Simulation summary

Formula; Symmetry; Case; Functional; Remark; E_surf [J/m2]
B20 NiSi; P213; (001) surface, 9.0 Å film; PW91; doubtful: it includes the strain energy of another functional's geometry; 0.9
rhombohedral InAlZnO₄; R3m, #160; (11-20) face, 8.2 Å film; PBE; -; 1.0